Compound  Symmetry  Method  ρ_el-ph (T = 300 K, lowest-resistivity direction) [uOhm cm]  ρ_max/ρ_min over crystal directions  Phonon contribution to the electrical resistivity at 77 K (Ziman formula) [uOhm cm]  Relative temperature coefficient of the electron-phonon resistivity, d(ln ρ)/dT, at 300 K [% per K]  Drude scattering time τ at 300 K [fs]  ħω_p (PBEsol) [eV]
RaSi  Cmcm  PBEsol  23.66  6.45  8.55  0.36  17.6  2.39